Within vdW-DF2, neutral antisite Au on the Cu sublattice in AuCu2Sn3 (P63/mmc) (36 atoms per supercell, pure elements as reference) (remark: doubtful: it includes the strain energy of another functional's geometry) is found to have a defect formation enthalpy ΔHf of 0.73 eV. Sn4PtS8Se2 (Cm) was studied in r2SCAN+D3(BJ) (remark: doubtful), where its harmonic mean of the directional hole effective masses equals 0.646 m_e.